formula & system & method & remark & result \\
\hline
bare Mo(110) & C atom (bonded to H and C, and to 3 Mo of the surface; one of 2 alike) of intact adsorbed C2H2, coverage 0.89 per nm² & PBEsol ΔSCF on r²SCAN+rVV10 geometries & not checked against measurements & C 1s core-level shift relative to C bonded to H and C in gas-phase C$_2$H$_2$ (adsorbate-free surface's work function added) -2.96 eV \\
amorphous indium gallium zinc oxide with an atomic ratio of In:Ga:Zn = 1:4:1 & O atom (neighbours Ga at 1.84 Å (which has 4 O), Ga at 1.85 Å (3 O), Zn at 1.97 Å (4 O); 3.22 Å from the defect) at an O vacancy holding one H (charge 0; as H on metal; the missing O was bonded to 2 Ga and 1 Zn; nearest metals Ga at 1.8 Å, Ga at 1.9 Å, Zn at 2.1 Å, Zn at 3.5 Å and In at 3.7 Å) & r²SCAN & not checked against measurements; a learned potential made the glass; it may ionize in a larger cell; this form is never the stable one in HSE06 & isotropic hyperfine interaction constant of the ¹⁷O nucleus -66.8 MHz; ¹⁷O hyperfine coupling A$_{xx}$ (smallest-magnitude principal value) -54.3 MHz; principal value of A(¹⁷O) with the second-largest magnitude -54.7 MHz; largest-magnitude principal value of the ¹⁷O hyperfine tensor -91.5 MHz \\